formula  space group  system  functional  remark  result
Pb2ZrTiO6  Pmm2, #25  +1.5% biaxial strain in the (010) plane  DFT (PBEsol)  -  strain energy per atom 3.128 meV/atom; average in-plane stress (tensile positive) 2.657 GPa
Sr3MgPtO6  R-3c  +1.6% uniaxial strain along [1-100], other dimensions held  PET-MAD-S 1.6 (machine-learned potential)  -  strain energy per atom 2.063 meV/atom; stress along the uniaxial loading direction (positive for tension) 3.012 GPa
HfZrCl8  P2  +3% biaxial strain in the (001) plane  PET-OMAD-S+D3(BJ) (machine-learned potential)  -  strain energy per atom 4.773 meV/atom; average in-plane stress (tensile positive) 0.893 GPa
Hf2ZrTiSi4  Pm, #6  +2.25% shear strain between [010] and [001]  PET-MAD-S 1.6 (machine-learned potential)  -  strain energy per atom 3.333 meV/atom; shear stress τ 2.899 GPa
CoNiCu2  Pmm2, #25  +1.5% uniaxial strain along [001]  EAM (force field)  -  strain energy per atom 1.426 meV/atom; stress along the uniaxial loading direction (positive for tension) 2.576 GPa
Nb2AsP  Pc, #7  +1.5% uniaxial strain along [010], other dimensions held  CHGNet 0.3.0+D3(BJ) (machine-learned potential)  -  strain energy per atom 3.152 meV/atom; stress along the uniaxial loading direction (positive for tension) 3.847 GPa
TaNb2P3  Imm2, #44  +2.25% shear strain between [010] and [100]  PET-OMat-S (machine-learned potential)  -  strain energy per atom 4.649 meV/atom; shear stress τ 4.034 GPa
TaNb3N4  P-6m2, #187  +0.75% biaxial strain in the (0001) plane  PET-OMAD-S (machine-learned potential)  -  strain energy per atom 2.290 meV/atom; average in-plane stress (tensile positive) 4.515 GPa
CuBi  P63/mmc, #194  +3.6% uniaxial strain along [1-100]  PET-MAD-S 1.6 (machine-learned potential)  -  strain energy per atom 5.999 meV/atom; stress along the uniaxial loading direction (positive for tension) 2.478 GPa
BaSr2Ge3O9  P4/mmm, #123  +4.5% biaxial strain in the (110) plane, other dimensions held  rigid-ion Morse (force field)  -  strain energy per atom 60.67 meV/atom; average in-plane stress (tensile positive) 16.83 GPa
BiSb3Te6  -  freestanding sheet, +1.5% biaxial strain in its plane  PET-OMat-S (machine-learned potential)  -  strain energy per atom 3.005 meV/atom; mean in-plane 2D stress (positive = tensile) 0.942 N/m
Si2C3  I-4m2, #119  -2.4% uniaxial strain along [001]  CHGNet 0.3.0 (machine-learned potential)  -  strain energy per atom 3.134 meV/atom; stress along the uniaxial loading direction (positive for tension) -4.454 GPa
W3MoS4Se4  P3m1  -3% biaxial strain in the (0001) plane  PBE+D3(BJ)  -  strain energy per atom 29.99 meV/atom; average in-plane stress (tensile positive) -8.916 GPa
HfTiVN3  I4mm, #107  +2.4% biaxial strain in the (001) plane, other dimensions held  PET-OMat-S (machine-learned potential)  -  strain energy per atom 22.30 meV/atom; average in-plane stress (tensile positive) 13.48 GPa
Ba3ZrTi2O9  Pmm2, #25  +2.25% shear strain between [010] and [100]  rigid-ion Morse (force field)  doubtful  strain energy per atom 2.349 meV/atom; shear stress τ 2.473 GPa
InAl2As2Sb  Imm2, #44  -3% uniaxial strain along [001], other dimensions held  MACE-MPA-0 (machine-learned potential)  -  strain energy per atom 6.607 meV/atom; stress along the uniaxial loading direction (positive for tension) -2.618 GPa
In2AlAs3  I-4m2, #119  -1.2% biaxial strain in the (110) plane  DFT (r2SCAN)  -  strain energy per atom 2.257 meV/atom; average in-plane stress (tensile positive) -1.135 GPa
Ba2InTaO6  P4/mmm, #123  -1.5% biaxial strain in the (110) plane  DFT (PBEsol)  -  strain energy per atom 5.761 meV/atom; average in-plane stress (tensile positive) -4.471 GPa
MgZn4O5  C2/m, #12  -1.5% biaxial strain in the (001) plane, other dimensions held  MACE-MPA-0+D3(BJ) (machine-learned potential)  -  strain energy per atom 6.038 meV/atom; average in-plane stress (tensile positive) -6.788 GPa
WMo5  P2/m, #10  -1.5% uniaxial strain along [100], other dimensions held  DFT (PBEsol)  doubtful  strain energy per atom 5.131 meV/atom
SnSi3O8  P2/m, #10  +5.4% shear strain between [010] and [100]  CHGNet 0.3.0 (machine-learned potential)  -  strain energy per atom 10.93 meV/atom; shear stress τ 7.112 GPa
Sc7AlN8  C2/m  +2.4% uniaxial strain along [100], other dimensions held  DFT (PBEsol)  -  strain energy per atom 7.025 meV/atom; stress along the uniaxial loading direction (positive for tension) 8.569 GPa
CdZn4Te5  I-4m2, #119  +1.5% biaxial strain in the (001) plane  MACE-MPA-0 (machine-learned potential)  -  strain energy per atom 2.057 meV/atom; average in-plane stress (tensile positive) 0.694 GPa
InGaAlP3  P3m1, #156  +2% biaxial strain in the (10-10) plane  GFN1-xTB (tight binding)  -  strain energy per atom 7.348 meV/atom; average in-plane stress (tensile positive) 2.508 GPa